amorphous GaZnO_x (Ga/Zn = 1/1), Ga atom (bonded to 4 O; 3.03 Å from the defect) at an O vacancy holding two H (charge +2; as one H on metal and a hydroxyl; the missing O was bonded to 2 Ga and 1 Zn; nearest metals Zn at 1.7 Å, Ga at 1.8 Å, Ga at 3.0 Å, Ga at 3.1 Å and Ga at 3.6 Å)
functional: r2SCAN
remark: such values missed their lab check; a learned potential made the glass; includes a lasting rearrangement of the glass
quadrupole coupling C_Q of ⁷¹Ga: -17.8 MHz
field-gradient asymmetry η: 0.19